r²SCAN ΔSCF gives a nearest-neighbor Si<sub>Hf</sub>–Sr<sub>Hf</sub> pair in m-HfO<sub>2</sub> (charge -2, atom: Sr with 8 O at 2.27 to 3.13 Å, part of the defect) (remark: such values missed their lab check, which had only other elements) a Sr 3d core-level shift with respect to Sr_Hf in the -2 charge state of 0.61 eV, a Sr 3d BE shift due to initial-state effects, relative to the Sr-on-Hf defect at q = -2 of 0.56 eV and a Sr 3d XPS shift due to final-state effects (referenced to strontium substituting for hafnium in the -2 charge state) of 0.05 eV.